First-principles data

B3LYP-D4/C-PCM predicts that the second transition state in the aqueous cleavage of the Zr-O bond of Zr(OH)3-OZr(OH)3 (a cluster model of ZrO2) by F⁻ (1 further explicit water, etchant at 1 mol/L, a path on which the metal first binds the new group; at this point: H transfer) has a Zr–O distance to the leaving group of 2.059 Å and an abs(ν_imag) of 1265 cm^-1.